1. TiSi2 (Cmcm), 0.2 at.% excess Ti: PBEsol + transition-state theory with r²SCAN vibrations (remark: the same calculation in r2SCAN missed its lab check on diffusion in compounds; leaves out a mechanism that could be faster; a lower path may exist) activation energy for net-transport (not tracer) diffusion of Ti along the a axis at 300 °C 5.13 eV, log10 of the mass-transport (non-tracer) diffusion coefficient of Ti along the a axis in cm²/s at 100 °C -67.1, log10 of the mass-transport (non-tracer) diffusion coefficient of Ti along the a axis in cm²/s at 300 °C -43.0, log10 of the mass-transport (non-tracer) diffusion coefficient of Ti along the a axis in cm²/s at 400 °C -36.3
2. titanium trialuminide (Al3Ti) (I4/mmm, no. 139), TiAl3-type (D0_22), 0.2 at.% Al-rich: RPBE + transition-state theory with r²SCAN vibrations (remark: the same calculation in r2SCAN missed its lab check on diffusion in compounds) activation energy for net-transport (non-tracer) diffusion of Ti in the basal plane at 300 °C 2.98 eV, base-10 logarithm of the in-plane (basal) diffusion coefficient of Ti for net transport rather than tracer motion, in cm²/s, at 100 °C -42.5, base-10 logarithm of the in-plane (basal) diffusion coefficient of Ti for net transport rather than tracer motion, in cm²/s, at 300 °C -28.4, base-10 logarithm of the in-plane (basal) diffusion coefficient of Ti for net transport rather than tracer motion, in cm²/s, at 400 °C -24.5